* phenol adsorbed on Si(111), with one H on each top Si atom, coverage 0.87 per nm², intact: r²SCAN+rVV10 shortest adsorbate-surface H···H contact (non-bonded) 2.15 Å
* Ta(NtBu)(NEt2)3 adsorbed on 4H-SiC(0001), with one H on each top Si atom, coverage 0.64 per nm², intact: r²SCAN+rVV10 shortest adsorbate-surface H···H contact (non-bonded) 2.23 Å